Ta4Ge4As3Se (space group P4mm, No. 99) | r2SCAN | magnetic moment: 0.0 Bohr magnetons per atom
Pd7AuGe (space group Imm2) | r2SCAN | resistivity × mean free path (ρλ): 9.8 10⁻¹⁶ Ω m² | minimum ρλ over the transport axes: 9.5 10⁻¹⁶ Ω m² | ρ_0λ along the worst transport axis: 10.2 10⁻¹⁶ Ω m² | transport spin polarisation P_t (negative for minority spin): 0.00 %
sodium zinc aluminum telluride NaZn2AlTe4 (space group I-42m, No. 121), temperature: 900, bands: hse06, doping: 19 | Boltzmann transport with scattering in proportion to the density of states (r²SCAN's bands fitted to HSE06's, with spin-orbit coupling) | n-type Seebeck coefficient S (10¹⁹ cm⁻³, 900 K, DOS-proportional scattering): -157 μV K⁻¹ | thermoelectric power for 10¹⁹ holes/cm³ at 900 K in the DOS scattering model: 374 μV K⁻¹
LiBiSiS4 (space group P4/nbm, No. 125) | r²SCAN+rVV10 | average volume per atom: 22 Å^3/atom
intermetallic Na5Sn2Bi (space group P4/mmm, No. 123) | r²SCAN+rVV10 | average volume per atom: 26 Å^3/atom
cesium cadmium antimonide Cs2Cd5Sb4 (space group Cmcm, No. 63) | r²SCAN+rVV10 | bulk modulus B_0: 34 GPa
Cs2HgSbCl6 (space group Fm-3m, No. 225) | r²SCAN+rVV10 | bulk modulus B_0: 26 GPa
TiBeSi (space group P63/mmc) | r2SCAN | average volume per atom: 13 Å^3/atom
C15 TaCr2 (211), no spin | LDA | surface formation energy: 3.8 J m-2
NbTeS4 (space group P21/c), no spin | vdW-DF3-opt2 | volumetric mass density: 3.87 g/cm³ | N(E_F): 0.236 per eV per atom
HgAl3BiSb2Te (space group Pmm2, No. 25) | r²SCANh | average volume per atom: 32 Å^3/atom
intermetallic PaAu2Sn (111) (space group Fm-3m, No. 225) | PBEsol | work function φ: 4.6 eV
BaInH5 (space group Pna21) | HSE06 | theoretical E_gap: 3.3 eV
Sc2AsSe (space group P4/mmm, No. 123) | r2SCAN | magnetic moment: 0.0 Bohr magnetons per atom
AlBPN (space group R3m), temperature: 300, grain: 20 | r2SCAN | r2SCAN-BTE phonon thermal conductivity at 300 K, maximised over all directions: 235.31 W/(m·K) | direction-averaged phonon thermal conductivity of the isotopically pure crystal at 300 K from the Boltzmann transport equation with r2SCAN: 213.17 W/(m·K) | four-phonon scattering rate of heat-carrying phonons normalized to their total rate at 300 K (Boltzmann equation, r2SCAN functional): 2.3 % | phonon mean free path at 50% cumulative lattice thermal conductivity at 300 K (BTE, r2SCAN): 188.4 nm | aa component of the lattice thermal conductivity tensor at 300 K (BTE with r2SCAN force constants): 235.31 W/(m·K) | κ_L along b at 300 K (r2SCAN, phonon BTE): 235.31 W/(m·K)
intermetallic Cs2Au (103) (space group I4/mmm, No. 139) | r²SCAN+rVV10 (remark: perhaps lowered by a distortion) | surface formation energy: 0.2 J m-2